An O atom (neighbours Ga at 1.81 Å (which has 4 O), Zn at 1.91 Å (4 O), Zn at 1.93 Å (4 O); 3.76 Å from the defect) at an O vacancy (charge 0; the missing O was bonded to 2 Ga and 1 Zn; nearest metals Ga at 1.6 Å, Ga at 1.6 Å, Zn at 2.9 Å, Zn at 3.4 Å and Zn at 3.4 Å) in a-Ga-Zn-O (cation ratio Ga:Zn = 1:2) (1 eV broadening, energy scale calibrated to ZnO's measured peak) was studied in LAK with a full core hole on r2SCAN geometries (remark: such values missed their lab check; a learned potential made the glass; includes a lasting rearrangement of the glass), where its onset of the O K-edge absorption (where the cross-section reaches 0.25 Mb) equals 532.23 eV, its centroid of the O K-edge absorption (over 528 to 548 eV) equals 538.56 eV, its peak energy of the O K-edge absorption (1st of 3 peaks) equals 533.6 eV, its peak energy of the O K-edge absorption (2nd of 3 peaks) equals 535.5 eV and its peak energy of the O K-edge absorption (3rd of 3 peaks) equals 543.5 eV.